Calculated properties

According to HSE06, MoLaPO [P4/nmm, tetragonal] has a calculated band-gap energy of 0.00 eV.
At the HSE06 level, K2Zr(AsO4)2 [P-3] shows a calculated band-gap energy of 6.20 eV.
According to HSE06, SrY2Se4 [Pnma] has a calculated band-gap energy of 2.21 eV.
According to HSE06, PuKRb2Br6 [P2_1/c, monoclinic] has a calculated band-gap energy of 3.58 eV.
At the r²SCAN level, TiLaCsO4 [P2_1/m, monoclinic] shows a calculated band-gap energy of 4.85 eV.
According to r²SCAN, RhCdTeO6 [P-31c, trigonal] has a calculated band-gap energy of 0.22 eV.
According to HSE06, KGe2VCl8 [P-1, triclinic] has a calculated band-gap energy of 2.33 eV.
At the HSE06 level, TcBaO4Br [C2/m, monoclinic] shows a calculated band-gap energy of 2.12 eV.
According to HSE06, LaSrLiS3 [Pnma, orthorhombic] has a calculated band-gap energy of 2.81 eV.
According to r²SCAN, CrFeMnSe4 [P4_122, tetragonal] has a calculated band-gap energy of 0.00 eV.
According to HSE06, ZrHo3Li3S8 [R-3m, rhombohedral] (remark: 4f levels left out) has a calculated band-gap energy of 2.47 eV.
According to HSE06, Y3GeOS [P2_1/m, monoclinic] has a calculated band-gap energy of 0.00 eV.
At the r²SCAN level, Pt6Ba2AsP [R-3m, rhombohedral] shows a calculated band-gap energy of 0.00 eV.
According to r²SCAN, Al4Ga4Y3 [Immm, orthorhombic] has a calculated band-gap energy of 0.00 eV.
At the HSE06 level, SrBiB2O6 [C2/c, monoclinic] shows a calculated band-gap energy of 0.00 eV.
According to HSE06, Rh2BaGe2 [P2_1/c, monoclinic] has a calculated band-gap energy of 0.00 eV.
At the HSE06 level, NiSbF [Pmn2_1, orthorhombic] shows a calculated band-gap energy of 0.00 eV.
At the HSE06 level, NpAcLi2F8 [I-4, tetragonal] shows a calculated band-gap energy of 4.08 eV.
According to HSE06, Pt3Ni [P6_3/mmc, hexagonal] has a calculated band-gap energy of 0.00 eV.
According to HSE06, C10H12N2O7 [P1, triclinic] has a calculated band-gap energy of 4.33 eV.
According to r²SCAN, GaZn2Cu8 [C2/m, monoclinic] has a calculated band-gap energy of 0.00 eV.
Measurements on ZnBi2O6 (P42/mnm) find an optical gap of 1.7 eV (diffuse reflectance). According to HSE06, ZnBi2O6 [P4_2/mnm, tetragonal] has a calculated band-gap energy of 0.51 eV.
At the r²SCAN level, Au5Ba2Ge [Imm2, orthorhombic] shows a calculated band-gap energy of 0.00 eV.
According to HSE06, CaCsAs [P4/nmm, tetragonal] has a calculated band-gap energy of 2.29 eV.